DFT results

| compound | space group | method | electron DOS mass [m0] | m*$_e$ along the lightest axis [m0] | largest principal value of the conduction-band effective mass tensor [m0] | energy of the next band above the CBM at the same k-point, relative to the CBM [eV] | hole DOS mass [m0] | hole effective mass in the lightest direction [m0] |
|---|---|---|---|---|---|---|---|---|
| mullite-type Ga$_4$Bi$_2$O$_9$ | - | DFT (r2SCAN) | 0.71 | 0.48 | 1.38 | 1.07 | 9.17 | 2.66 |
| TlCdF3 | Pm-3m | DFT (r2SCAN) | 1.32 | 0.61 | 0.61 | 3.66 | 6.95 | 1.07 |
| orthorhombic SnSr$_3$S$_4$ | Cmc2$_1$ | DFT (r2SCAN) | 1.04 | 0.39 | 0.53 | 0.03 | 0.20 | 0.19 |
| tetragonal ZnTl$_2$Se$_2$ | P$\bar{4}$m2 | r2SCAN+rVV10 | 0.25 | 0.23 | 0.31 | 1.38 | 1.02 | 0.32 |